Calculated properties

Co3NaSe6 in P-31m, #162, anion: Se
functional: r2SCAN
reaction energy for hydrolysis to H2Se: 0.22 eV per H₂O

ScMgCsSe3 in Cmcm, #63, anion: Se
functional: r2SCAN+rVV10
reaction energy for hydrolysis to H2Se: -0.64 eV per H₂O